First-principles data

Task: estimate the PET-MAD-S 1.6 (machine-learned potential) result for TaPt2 (space group Cmcm) (+4.5% shear strain between [001] and [100]).
Answer: lowest ω_opt(Γ) (< 0 if imaginary) 58.94 cm⁻¹

Task: estimate the hybrid DFT (HSE06) result for Fe2Co3Ge (space group P-3m1, No. 164) (under uniaxial strain of -1% in the [0001] direction).
Answer: theoretical bandgap 0.00 eV